First-principles data

Task: estimate the r²SCAN result for Na2ZrSnS4 (P2/c).
Answer: electronic permittivity by r2SCAN 8.05

Q: What does r²SCAN give for CsFO3W (P-6)?
A: The electronic permittivity by r2SCAN is 3.28.

Task: estimate the r²SCAN result for LiBiS2 (Cmme).
Answer: electronic permittivity by r2SCAN 9.35

Q: What does r²SCAN give for wurtzite-stannite Cu2GeS4Zn (Pmn21)?
A: The electronic permittivity by r2SCAN is 7.71.
When Cu2GeS4Zn (phase not stated) is measured, the electronic permittivity is 6.3 (Sellmeier extrapolation to infinite wavelength, spectroscopic ellipsometry).